Within PBEsol, a (010) slab of In2AlSb3 (Imm2, no. 44) (6.8 Å film) is found to have a surface energy γ of 0.49 J/m2. Within r2SCAN, a (001) slab of WMo2O6 (P42/mnm, no. 136) (12.1 Å film) is found to have a surface energy γ of 1.39 J/m2.